HSE06 gives intermetallic Ta2Mo3W3 in Pmmn (2 + 2 superlattice) an E_form of -0.11 eV per atom.

HSE06 gives SrMg2As2 in I4/mmm an E_form of -0.98 eV per atom.

PET-OMat-S (machine-learned potential) predicts that the calcium titanium antimonide CaTiSb2 in R-3m has an E_form of -0.63 eV per atom.

GGA-PBEsol gives intermetallic TiCuAu in P6/mmm (1 + 1 superlattice) an E_form of -0.20 eV per atom.

MS-B86bl predicts that L12 Pt3Cr in Pm-3m has an E_form of -0.34 eV per atom.

r2SCAN+rVV10 gives intermetallic Zr6SnPb in P-6m2 (1 + 1 superlattice) (remark: doubtful: it includes the strain energy of another functional's geometry) an E_form of -0.32 eV per atom.

OFR2 predicts that Pt2Co2Ru2NbTa in Pmmm (1 + 1 superlattice) (remark: doubtful: it includes the strain energy of another functional's geometry) has an E_form of -0.41 eV per atom.

RPA@PBEsol gives MnCoFe2 in P4/mmm (1 + 1 superlattice) (remark: doubtful: it includes the strain energy of another functional's geometry) an E_form of 0.06 eV per atom.

r²SCAN gives Hg4Mg2S4TeSe in Cm an E_form of -0.60 eV per atom.

HSE06 predicts that AgCO3 in R-3c (remark: doubtful: it includes the strain energy of another functional's geometry) has an E_form of -0.74 eV per atom.

GGA-PBEsol gives intermetallic Co2CuAl2 in I4mm an E_form of -0.37 eV per atom.

r2SCAN+rVV10 predicts that Mo4Co2CuNi in Pmm2 (1 + 1 superlattice) has an E_form of 0.15 eV per atom.

WC predicts that intermetallic Cr3Au in Pm-3n (remark: doubtful: it includes the strain energy of another functional's geometry) has an E_form of 0.32 eV per atom.

PET-OMat-S (machine-learned potential) predicts that intermetallic Mg2CoRhGa3 in P2/m (2 + 2 superlattice) has an E_form of -0.37 eV per atom.

PET-OMat-S (machine-learned potential) predicts that Ir3SiGe in P2/c (2 + 2 superlattice) has an E_form of -0.38 eV per atom.

r2SCAN+D3(BJ) gives CsScTe2 in R-3m an E_form of -1.49 eV per atom.

TM gives the indium silver antimonide InAg3Sb in Pmmn (remark: doubtful: it includes the strain energy of another functional's geometry) an E_form of 0.02 eV per atom.

r²SCAN predicts that the cobalt nickel tin silicide Co2Ni2SnSi in Pmc21 (1 + 1 superlattice) (remark: doubtful: it includes the strain energy of another functional's geometry) has an E_form of -0.13 eV per atom.

GGA-PBEsol predicts that intermetallic Ta2Pd5Ir5 in P2/m (1 + 1 superlattice) has an E_form of -0.27 eV per atom.

GGA-PBEsol gives intermetallic Lu2MnNi2 in Immm an E_form of -0.29 eV per atom.

SevenNet-0 (machine-learned potential) predicts that intermetallic Mo2NiPt in Pmm2 (1 + 1 superlattice) has an E_form of -0.25 eV per atom.

MS-PBEl predicts that intermetallic Ta3Ni2 in I4/mmm (remark: doubtful: it includes the strain energy of another functional's geometry) has an E_form of -0.16 eV per atom.

optB88-vdW predicts that the iridium ruthenium oxide IrRuO4 in P21/c (1 + 1 superlattice) (remark: doubtful: it includes the strain energy of another functional's geometry) has an E_form of -1.21 eV per atom.

MS0 gives SbNbO4 in Cmc21 (remark: doubtful: it includes the strain energy of another functional's geometry) an E_form of -2.23 eV per atom.